Simulation summary

- Al₅TaTi₂ (P4/mmm): DFT-PBEsol lowest zone-centre optic mode frequency (negative when imaginary) 104.6 cm^-1, phonon-limited in-plane resistivity ρ_ab at 300 K 17.74 μΩ·cm, ρ_c (phonon-limited, 300 K) 31.96 μΩ·cm, 300 K electron mean free path 8.843 nm